Computed values

CCSD(T)//PBE0-D3(BJ) predicts that the gas-phase reaction Si(CF3)Cl3 → SiCl3 + CF3 has a bond dissociation enthalpy at 298 K of 353.8 kJ/mol.
r²SCAN-D4//PBE0-D3(BJ) predicts that the gas-phase reaction SnFCl3 → SnCl3 + F has a bond dissociation enthalpy at 298 K of 443.1 kJ/mol.
CCSD(T)//PBE0-D3(BJ) predicts that the gas-phase reaction TeF → Te + F (remark: spin-orbit coupling is treated only roughly) has a bond dissociation enthalpy at 298 K of 332.9 kJ/mol.
ωB97M-V//PBE0-D3(BJ) gives the gas-phase reaction Ti(MeCp)(OtBu)3 → Ti(MeCp)(OtBu)2 + OtBu (remark: not checked against measurements) a bond dissociation enthalpy at 298 K of 347.0 kJ/mol, a reaction free energy at 298 K and 1 bar of 284 kJ/mol, a reaction free energy at 500 K and 1 bar of 238 kJ/mol and a reaction free energy at 700 K and 1 bar of 193 kJ/mol.
ωB97M(2)//PBE0-D3(BJ) predicts that the gas-phase reaction Zn(nPr)Cl → ZnCl + nPr (remark: the same calculation in ωB97M-V missed its lab check) has a bond dissociation enthalpy at 298 K of 300.2 kJ/mol.
ωB97M(2)//PBE0-D3(BJ) gives the gas-phase reaction SeHMe → SeH + Me a bond dissociation enthalpy at 298 K of 269.6 kJ/mol.
r²SCAN-D4//PBE0-D3(BJ) predicts that the gas-phase reaction SbH2(nPr) → SbH2 + nPr has a bond dissociation enthalpy at 298 K of 205.0 kJ/mol.
ωB97M(2)//PBE0-D3(BJ) gives the gas-phase reaction GeMe3(Me-amd) → GeMe3 + Me-amd (Me-amd: N,N'-dimethylacetamidinato) (remark: not checked against measurements) a bond dissociation enthalpy at 298 K of 339.0 kJ/mol.
ωB97M(2)//PBE0-D3(BJ) predicts that the gas-phase reaction YI3 → YI2 + I (remark: not checked against measurements) has a bond dissociation enthalpy at 298 K of 369.0 kJ/mol.
r²SCAN-D4//PBE0-D3(BJ) predicts that the gas-phase reaction Ni(mmp)2 → Ni(mmp) + mmp (mmp: 1-methoxy-2-methyl-2-propoxo) (remark: not checked against measurements) has a bond dissociation enthalpy at 298 K of 417.2 kJ/mol.
CCSD(T)//PBE0-D3(BJ) predicts that the gas-phase reaction Si(NH2)(NMe2)3 → Si(NMe2)3 + NH2 (remark: not checked against measurements) has a bond dissociation enthalpy at 298 K of 462.6 kJ/mol.
PBE0-D3(BJ) gives the gas-phase reaction ReO3(OtBu) → ReO3 + OtBu (remark: not checked against measurements) a bond dissociation enthalpy at 298 K of 411.0 kJ/mol and an entropy change of the reaction at 298 K and 1 bar of 182 J/(mol K).
ωB97M-V//PBE0-D3(BJ) predicts that the gas-phase reaction HfCp2I2 → HfCp2I + I (remark: not checked against measurements) has a bond dissociation enthalpy at 298 K of 293.4 kJ/mol, a reaction free energy at 298 K and 1 bar of 252 kJ/mol, a reaction free energy at 500 K and 1 bar of 224 kJ/mol and a reaction free energy at 700 K and 1 bar of 195 kJ/mol.
r²SCAN-D4//PBE0-D3(BJ) gives the gas-phase reaction WCl(OH)5 → WCl(OH)4 + OH (remark: not checked against measurements) a bond dissociation enthalpy at 298 K of 330.1 kJ/mol.
r²SCAN-D4//PBE0-D3(BJ) predicts that the gas-phase reaction MgCl(SH) → MgCl + SH (remark: not checked against measurements) has a bond dissociation enthalpy at 298 K of 334.8 kJ/mol.
CCSD(T)//PBE0-D3(BJ) gives the gas-phase reaction GaMe2(SiMe3) → GaMe2 + SiMe3 (remark: not checked against measurements) a bond dissociation enthalpy at 298 K of 289.7 kJ/mol.